compound	symmetry	method	computed band gap E_g [eV]
MoNiSi2	No. 4	WC	0.00
trigonal MnBi2Se4	-	TPSS	0.58